First-principles data

According to HSE06 hybrid DFT, MgCdZn4S6 (space group Cm) (remark: doubtful: it includes the strain energy of another functional's geometry) has an alloy formation enthalpy from the Cmc21 parent compounds MgZn₂S₃ and CdZn₂S₃ of 0.458 meV/atom.